With r²SCAN, we obtain for ScTi2AlO6 (scandium titanium aluminum oxide) (R3) (on the lattice of ScTi2VO6) a mean distance to the nearest neighbour of 1.984 Å and a mean distance from the Al site to its 6 nearest neighbours of 1.960 Å. With GGA-PBEsol, we obtain for HfFe4Zr intermetallic (F-43m) (+2% uniaxial strain along [001], other dimensions held) a mean distance to the nearest neighbour of 2.576 Å, a shortest distance from Hf to its first shell of neighbours of 2.862 Å and a longest distance from Hf to its first shell of neighbours of 3.005 Å. With r²SCAN, we obtain for Hf3Pd4Si4 (hafnium palladium silicide) (Immm) (on the lattice of Hf3Ni4Si4) a mean distance to the nearest neighbour of 2.406 Å and a mean distance from the Pd site to its 10 nearest neighbours of 2.591 Å. Calculations on Mn2Pd3 intermetallic (I4/mmm) (spins 120° spiral) with GGA-PBEsol yield a mean distance to the nearest neighbour of 2.604 Å. Calculations on Ti2Co3Ni2Al3 intermetallic (P4mm) (+4.5% uniaxial strain along [100], other dimensions held) with GGA-PBEsol yield a mean distance to the nearest neighbour of 2.519 Å, a shortest distance from Ni to its first shell of neighbours of 2.511 Å and a longest distance from Ni to its first shell of neighbours of 2.962 Å. Calculations on HfZrSi2O8 (P422) (on the lattice of HfZrTi2O8) with r²SCAN yield a mean distance to the nearest neighbour of 1.800 Å and a mean distance from the Si site to its 4 nearest neighbours of 1.708 Å. With r²SCAN, we obtain for In2Al3P5 (R3m) (+1.5% biaxial strain in the (10-10) plane, other dimensions held) a mean distance to the nearest neighbour of 2.433 Å, a shortest distance from P to its first shell of neighbours of 2.380 Å and a longest distance from P to its first shell of neighbours of 2.592 Å. Calculations on AuGaSTe (P3m1) (on the lattice of InGaSTe) with r2SCAN+D3(BJ) yield a mean distance to the nearest neighbour of 2.470 Å and a mean distance from the Au site to its 4 nearest neighbours of 2.486 Å. Calculations on IrCo2Pt2 intermetallic (P4/n) (on the lattice of IrCo2Ni2) with r²SCAN yield a mean distance to the nearest neighbour of 2.440 Å and a mean distance from the Pt site to its 12 nearest neighbours of 2.594 Å. With GGA-PBEsol, we obtain for MnFe3Si4 (manganese iron silicide) (R3) (+1.6% biaxial strain in the (0001) plane, other dimensions held) a mean distance to the nearest neighbour of 2.286 Å, a shortest distance from Fe to its first shell of neighbours of 2.287 Å and a longest distance from Fe to its first shell of neighbours of 2.790 Å. Calculations on AlCo intermetallic (Pnma) (on the lattice of TiCo) with r²SCAN yield a mean distance to the nearest neighbour of 2.434 Å and a mean distance from the Al site to its 11 nearest neighbours of 2.650 Å. With r²SCAN, we obtain for NbRuFeIn intermetallic (F-43m) (+3% biaxial strain in the (001) plane, other dimensions held) a mean distance to the nearest neighbour of 2.753 Å, a shortest distance from In to its first shell of neighbours of 2.753 Å and a longest distance from In to its first shell of neighbours of 2.753 Å. Calculations on AgCuSe2 (silver copper selenide) (P21/c) with r²SCAN yield a mean distance to the nearest neighbour of 2.417 Å, a lattice constant a of 6.305 Å, a lattice constant c of 6.279 Å, a β of the conventional cell of 106.3 ° and a mean distance from the Se site to its 3 nearest neighbours of 2.469 Å. With r2SCAN+rVV10, we obtain for Sn3Ti2SSe9 (P3m1) (on the lattice of Sn3Zr2SSe9) a mean distance to the nearest neighbour of 2.659 Å and a mean distance from the Ti site to its 6 nearest neighbours of 2.614 Å. Calculations on SrCaCd4Al4N8 (P1) (on the lattice of SrCaMg4Al4N8) with GGA-PBEsol yield a mean distance to the nearest neighbour of 1.975 Å and a mean distance from the Cd site to its 4 nearest neighbours of 2.220 Å. Calculations on Mo4AlRuN2 (P-6m2) (-1.5% uniaxial strain along [11-20], other dimensions held) with r²SCAN yield a mean distance to the nearest neighbour of 2.294 Å, a shortest distance from N to its first shell of neighbours of 2.130 Å and a longest distance from N to its first shell of neighbours of 2.187 Å.